r²SCAN+rVV10 gives a surface O atom (bonded to Si, and to C of the adsorbate; 1.8 Å below the adsorbate-free surface's top heavy atom) beside reacted C2H4 (inserted into a surface Si-O bond) on dehydrated a-SiO₂ surface carrying free OH groups (1.4 per nm²) alongside strained, exposed Si atoms (adsorption density 0.69 nm⁻²) (remark: one small patch, and a learned potential made the glass; the surface is metastable, as it has a lower form; other products may be lower) an internuclear distance of the oxygen-silicon bond of 1.63 Å and a bond length between surface O and adsorbate C of 1.44 Å.